DFT results

rev-vdW-DF2 run on TiN(111), with a full layer of O in the places of the next N, band of the symmetric Ti-O stretch of O bonded to three Ti (the lower in wavenumber of 2 such; 11 modes per cell), 0.9 nm² cell (remark: an idealized termination) finished: mean length of the stretching bonds = 1.963 Å
r2SCAN with HSE06 band edges run on luzonite Ga3AlAs4 in P-43m, C on Ga's site, an ordered alloy (remark: this method missed its lab check on levels) finished: zero phonon line (hole capture at charge 0) = 1.06 eV, relaxation energy (hole capture at charge 0) = 0.11 eV, mean phonon energy (hole capture at charge 0) = 28 meV, lower bound on the Huang Rhys factor (hole capture at charge 0) = 3.9, classical barrier to nonradiative capture (hole capture at charge 0) = 2.03 eV, emission width at 300 K (hole capture at charge 0) = 0.19 eV
HSE06-D3(BJ) on r2SCAN+rVV10 geometries run on R-type MoSi₂N₄ bilayer with AbBcBbA BcCaCcB stacking, at +2% biaxial strain, sites lettered from the bottom, anions in capitals (remark: not checked against measurements) finished: electrostatic potential step (vacuum above minus below) = 156.9 mV
RPBE//rev-vdW-DF2 run on the reaction CoCp(CO)2* → CoCp(CO)* + CO* on Si-terminated CoSi2(111) precovered with 8.1 H per nm², 1.49 nm² cell (remark: the layer has a lower arrangement that the search missed; the reactant is unbound in this method, so this means little) finished: activation barrier from the adsorbed reactant = 0.86 eV
r2SCAN on HSE06 geometries run on monoclinic HfO₂, pair made of an aluminum substitutional on hafnium and an yttrium substitutional on hafnium, charge -1, spin 1/2, about C1 symmetry, nucleus: Hf with 7 O at 2.02 to 2.31 Å, 2.14 Å from the atom with the most spin (remark: this charge is never the stable one) finished: net spin on the atom (in its Voronoi cell) = -0.015 electrons
optB88-vdW//rev-vdW-DF2 run on reaction TiCpCl3* + H* → TiCpCl2* + HCl* on Al-terminated γ-TiAl(110) precovered with 6.6 H per nm², 1.37 nm² cell (remark: the same calculation in rev-vdW-DF2 missed its lab check on clean surfaces' barriers; the layer rearranges into a lower form than its reference; the layer has a lower arrangement that the search missed; the path's real top is probably higher; only an estimate, as no saddle converged) finished: activation barrier from the separately adsorbed reactants = 1.59 eV
hybrid DFT (HSE06) run on β-N₄Si₃, pair made of a germanium substitutional on silicon and a phosphorus substitutional on silicon, charge 0, spin 1/2, about C1 symmetry, nucleus: Si with 4 N at 1.66 to 1.74 Å, 2.99 Å from the atom with the most spin (remark: this charge is never the stable one; the isotropic part lacks core polarization) finished: isotropic ²⁹Si hyperfine coupling a = -42.0 MHz, axial ²⁹Si hyperfine coupling b (A∥ = a + 2b) = -3.98 MHz
r2SCAN on HSE06 geometries run on bixbyite In₂O₃ in Ia3̄, no. 206, beryllium substitutional on indium, charge 0, spin 1/2, on the In site with 6 O at a mean 2.19 Å, about C1 symmetry, nucleus: O with 3 In at 2.18 to 2.25 Å, with the most spin (remark: a lower, rearranged state exists) finished: quadrupole coupling eQVzz/h of ¹⁷O = -10.9 MHz, net spin on the atom (in its Voronoi cell) = 0.760 electrons
r2SCAN+rVV10 on r2SCAN geometries run on Mo in Im3̄m, no. 229, brittle cleavage along a (100) sheet of Be solutes occupying Mo lattice sites, 2.52 Be per nm² or 1 per 4 primitive cells of the plane, neutral cell, cut between atomic planes 1.58 Å apart (remark: not checked against measurements; r2SCAN probably overstates the clean faces' magnetism) finished: change in the rigid work of separation per Be atom (from the pure crystal's) = -1.73 eV, peak traction (in rigid separation, estimated at r2SCAN's peak opening) = 42.3 GPa, relative change in the peak traction (from the pure crystal's, estimated at r2SCAN's peak opening) = -5.2 %
RPBE on rescaled r2SCAN geometries (VASP) run on Au in Fm3̄m, no. 225, Zr substituting for Au at the (111) coherent twin boundary (remark: not checked against measurements) finished: segregation energy (on the site nearest the fault plane, negative if bound) = 0.035 eV, segregation energy (on the lowest site near the fault, negative if bound) = -0.005 eV
DFT (r2SCAN) run on wurtzite ZnO alloyed with Li and Ga at 16.7% and 16.7% of the cation sites, respectively, stress-free, one quasi-random Zn32Li8Ga8O48 cell (remark: not checked against measurements) finished: lattice constant a = 3.214 Å, lattice constant c = 5.144 Å
DFT (r2SCAN) run on amorphous oxide of Ga and Zn in the atomic ratio 2:1, O atom (bonded to 2 Ga and 1 Zn; 2.77 Å from the defect) at an O vacancy holding one H (charge +1; as H on metal; the missing O was bonded to 3 Ga; nearest metals Ga at 1.8 Å, Ga at 1.9 Å, Ga at 2.9 Å, Ga at 3.5 Å and Zn at 3.5 Å) (remark: such values missed their lab check; a learned potential made the glass) finished: quadrupole coupling C_Q of ¹⁷O = 4.87 MHz, field-gradient asymmetry η = 0.32
DFT-PBEsol run on a-InGaZnO₄ terminated by OH at an areal density of 6.9 nm⁻², band of the bend of OH bonded to Hf and In (the lower in wavenumber of 2 such; one mode per cell) at the reacting site after the step O-HfCl3* + H2O → O-HfCl2(OH)* + HCl (earlier: HfCl4 binds at O-H and loses Cl as HCl), 1.2 nm² cell (remark: not checked against measurements; one small patch, and a learned potential made the glass; other bonds also changed, which the equation doesn't show; the product may have lower forms; less sure, as it couples to atoms that were held) finished: infrared intensity (per cell, field normal to the surface) = 2.4 km/mol
DFT (r2SCAN) run on a Ge dangling bond (backed by two Ge and one Si) with B in place of the Ge near the interface of SiO2 on relaxed Si0.25Ge0.75(001), 0.5 Å into the Si0.25Ge0.75 from interface 2 (remark: one site in one model; the same calculation in HSE06 missed its lab check) finished: transition level above valence band of Si0.25Ge0.75 (0/-1) = 0.18 eV
r2SCAN + T-matrix and Boltzmann transport run on Ge-I, nickel on a lattice site, neutral, 1e20 defects/cm³ (remark: this method missed its lab check; rough, as its electronic state depends on the k-points) finished: mean phonon-defect scattering rate from the force-constant change alone (0.5 THz) = 3.7 ns⁻¹, mean phonon-defect scattering rate from the force-constant change alone (1 THz) = 520 ns⁻¹, mean phonon-defect scattering rate from the force-constant change alone (1.5 THz) = 44 ns⁻¹, mean phonon-defect scattering rate from the force-constant change alone (2 THz) = 51 ns⁻¹, mean phonon-defect scattering rate from the force-constant change alone (3 THz) = 85 ns⁻¹, mean phonon-defect scattering rate from the force-constant change alone (4 THz) = 17 ns⁻¹
optB88-vdW//rev-vdW-DF2 run on F atom transfer from adsorbed SiClF₃ to the Si-terminated Mo₅Si₃(110) surface, leaving SiClF₂* (remark: the same calculation in rev-vdW-DF2 missed its lab check; DFT didn't follow the whole path) finished: activation barrier from the adsorbed reactant = 0.81 eV, energy of the transition state relative to the gas-phase reactant = 0.45 eV